Calculated properties

Formula & System & Theory & Remark & Result \\
\hline
a-HfO$_{2}$ slab with 6.7 surface OH per nm² & reaction Hf(NMe2)4 → HfC8H24N4(H)* (in which the surface's O-H bond parts, with what it took from the surface in brackets; Hf(NMe2)4 = tetrakis(dimethylamido)hafnium) at a full inhibitor layer of isopropanol (bound by iPrOH + OH* → C3H7O* + H2O; 5.0 per nm²), 1.19 nm² surface unit cell, gas-phase pressure of 10 Pa & transition-state theory on optB88-vdW//r2SCAN+rVV10 & not checked against measurements; one patch of a glass that a learned potential made; with estimated vibrations & E$_{a}$(from adsorbed state, 250 °C) in the Arrhenius rate law 2.15 eV; log10(k/s⁻¹) from the adsorbed state at 250 °C -10.8; log10(forward TOF / s⁻¹) at 250 °C, without the back reaction -17.3 \\
W (110), bare & tricarbonyl(trimethylenemethane)ruthenium adsorbed, 1.13 nm² of surface per supercell & r2SCAN+rVV10 & the adsorbed molecule has a nearly broken bond & d$_{min}$(Ru_molecule–W_surface) 2.59 Å \\
amorphous SiO2 with 4.1 OH per nm², carrying the product of O-H* + CoCp(CO)2 → O-Co(CO)2* + CpH & reaction Co(CO)2* + H2 → CoH(CO)2* + H* (with that H on an atom that held the fragment), 1.45 nm² cell, gas at 10 Pa & transition-state theory on HSE06-D3(BJ)//r2SCAN+rVV10 & not checked against measurements; a higher saddle may lie on the way; a lower path may exist; one patch of a glass that a learned potential made; other bonds change too; the precursor's own reaction is doubtful; the slab has a lower form; with estimated vibrations & log10(k/s⁻¹) from the adsorbed state at 250 °C 4.2 \\
Cu (111), bare & reaction RuO4 → RuO3* + O* at a full inhibitor layer of butyl(dimethylamino)dimethylsilane (bound by SiMe2(nBu)(NMe2) → SiC8H20N* + ½ H2; 1.3 per nm²), 1.48 nm² surface unit cell, gas-phase pressure of 10 Pa & transition-state theory on r2SCAN+rVV10 & not checked against measurements; the product can fall back, so it assumes a further step that takes 1 s; with estimated vibrations & log10 of the site-normalized net reaction rate in s⁻¹ at 150 °C, with competing channels neglected -10.7; log10 of the site-normalized net reaction rate in s⁻¹ at 250 °C, with competing channels neglected -8.5; log10 of the site-normalized net reaction rate in s⁻¹ at 350 °C, with competing channels neglected -7.0 \\
pristine (100) surface of TiN & reaction [C8H18O3P]* + Mo(CO)6 → [C8H18O3P]Mo(CO)5* + CO at a full inhibitor layer of octylphosphonic acid (bound by OctPO3H2 → PC8H18O3* + ½ H2; 5.0 per nm²), less one molecule per cell,, 1.78 nm² of surface per supercell & optB88-vdW//r2SCAN+rVV10 & not checked against measurements; from a constrained structure, not a true saddle & E$_{TS}$ − E(separated reactants) 3.02 eV; reaction barrier from the adsorbed state 3.71 eV \\
Mo (110), bare & MoCl5 adsorbed on a full inhibitor layer of pinacolborane (bound by HBpin → BC6H12O2* + ½ H2; 2.6 per nm²), less one molecule per cell,, 1.54 nm² of surface per supercell & transition-state theory on rev-vdW-DF2//r2SCAN+rVV10 & not checked against measurements; its electronic state is in doubt; with estimated vibrations & log10 k$_{des}$ (k$_{des}$ in s⁻¹) for desorption of the intact molecule at 250 °C -46.6; log10 k$_{des}$ (k$_{des}$ in s⁻¹) for desorption of the intact molecule at 400 °C -32.1; log10 k$_{des}$ (k$_{des}$ in s⁻¹) for desorption of the intact molecule at 550 °C -23.0 \\
bare Ru(0001) & bis(ethylcyclopentadienyl)ruthenium adsorbed on a full inhibitor layer of pinacolborane (bound by HBpin → BC6H12O2* + ½ H2; 2.5 per nm²), less one molecule per cell,, 1.57 nm² cell, gas at 10 Pa & transition-state theory on rev-vdW-DF2//r2SCAN+rVV10 & not checked against measurements; with estimated vibrations & log10 of the equilibrium fractional coverage by the intact molecule at 250 °C, ignoring reactions -9.6 \\